Ni3Sn4 [C2/m], (110) slab, 7.6 Å film
functional: PBEsol
γ_surf: 1.27 J/m2

CoCuSi2 [Pmn21], (010) surface, 10.3 Å film
functional: MACE-MPA-0 (machine-learned potential)
γ_surf: 1.67 J/m2

Ir2AlSi2 [P-3m1], (10-10) slab, 7.1 Å film
functional: PBEsol
γ_surf: 2.04 J/m2

Rb2SiBrI5 [I4mm], (100) slab, 15.8 Å film
functional: CHGNet 0.3.0 (machine-learned potential)
γ_surf: 0.02 J/m2

TiGaSb [Fdd2], (100) slab, 6.7 Å film
functional: rev-vdW-DF2
remark: doubtful: it includes the strain energy of another functional's geometry
γ_surf: 1.25 J/m2

AuZn [P6_3/mmc], (11-20) slab, 8.1 Å film
functional: PBE
γ_surf: 0.58 J/m2

monoclinic AlNbO4 [C2/m], (100) slab, 5.8 Å film
functional: r²SCAN
remark: doubtful: it includes the strain energy of another functional's geometry
γ_surf: 0.74 J/m2

MnFe2Ni [Pmmm], (110) slab, 4.1 Å film
functional: PET-OMat-S (machine-learned potential)
γ_surf: 2.30 J/m2